CoLa₆PdRh₂ in R3, no. 146 | DFT-r2SCAN | orbital-resolved DOS at E_F for La 5d (eV⁻¹ per La atom) 0.79 | orbital-resolved DOS at E_F for La 4f (eV⁻¹ per La atom) 0.086 | orbital-resolved DOS at E_F for Co 3d (eV⁻¹ per Co atom) 0.37 | orbital-resolved DOS at E_F for Rh 4d (eV⁻¹ per Rh atom) 0.18 | orbital-resolved DOS at E_F for Pd 4d (eV⁻¹ per Pd atom) 0.10
Zr3Ir6Si5 in Pmmn | DFT-r2SCAN | total DOS at the Fermi energy calculated with SOC 0.43 per eV per atom | cohesive energy including spin-orbit coupling 6.59 eV per atom